First-principles data

Within PBEsol on HSE06 geometries, the model's 2 Ga atoms bonded to three N and one H in the GaN in a stack of Si<sub>3</sub>N<sub>4</sub> on the polar planes of GaN (remark: atoms' shifts narrowly missed their lab check; one small model of the interface) is found to have a mean initial-state Ga 2p binding energy shift relative to the average in the GaN interior of 0.00 eV, an initial-state Ga 2p XPS shift (minimum, referenced to the average peak position inside the GaN) of -0.03 eV and a maximum initial-state Ga 2p binding energy shift relative to the average line inside the GaN of 0.03 eV.
The model's 29 Ga atoms bonded to four O in the β-Ga2O3 in a stack of β-phase Ga<sub>2</sub>O<sub>3</sub>(-201) with an amorphous SiO<sub>2</sub> overlayer was studied in PBEsol on HSE06 geometries (remark: atoms' shifts narrowly missed their lab check; one small model of the interface), where its mean initial-state Ga 2p binding-energy shift (relative to the mean line inside the β-Ga2O3) equals 0.10 eV, its lowest initial-state Ga 2p binding-energy shift (relative to the mean line inside the β-Ga2O3) equals -0.20 eV and its highest initial-state Ga 2p binding-energy shift (relative to the mean line inside the β-Ga2O3) equals 0.48 eV.
Within PBEsol on HSE06 geometries, the model's 32 Ga atoms bonded to four As in the GaAs in a stack of HfO2 on Ga-terminated GaAs(001) (remark: atoms' shifts narrowly missed their lab check; one small model of the interface) is found to have a mean initial-state Ga 2p binding energy shift relative to the average in the GaAs interior of 0.00 eV, an initial-state Ga 2p XPS shift (minimum, referenced to the average peak position inside the GaAs) of -0.10 eV and a maximum initial-state Ga 2p binding energy shift relative to the average line inside the GaAs of 0.14 eV.
Within PBEsol on HSE06 geometries, the model's 60 Ga atoms bonded to four N in the GaN in a stack of Al<sub>2</sub>O<sub>3</sub> film on the GaN(0001) substrate (remark: atoms' shifts narrowly missed their lab check; one small model of the interface; the glass has partly ordered) is found to have a mean initial-state Ga 2p binding energy shift relative to the average in the GaN interior of 0.02 eV, an initial-state Ga 2p XPS shift (minimum, referenced to the average peak position inside the GaN) of -0.11 eV and a maximum initial-state Ga 2p binding energy shift relative to the average line inside the GaN of 0.23 eV.